formula & symmetry & case & method & remark & effective activation energy for Ta-vacancy-mediated diffusion in the basal plane at 300 °C (formation + migration) [eV] & effective activation energy for diffusion in the basal plane via the Si antisite-vacancy pair at 300 °C (formation + migration) [eV] & effective activation energy for divacancy-mediated diffusion in the basal plane at 300 °C (formation + migration) [eV] & effective activation energy for Ta interstitial-mediated diffusion in the basal plane at 300 °C (formation + migration) [eV] \\
\hline
TaSi2 & P6222 & 0.2 at.% excess Ta & r2SCAN + dilute-defect thermodynamics & this method missed its lab check on diffusion in compounds; a lower path may exist & 9.49 & 14.93 & 7.90 & 5.94 \\